First-principles data

dittmarite-type KH$_{2}$MnPO$_{5}$, (100) face, t$_{film}$ = 11.3 Å | hybrid DFT (HSE06) (remark: not the ground state) | IP 5.81 eV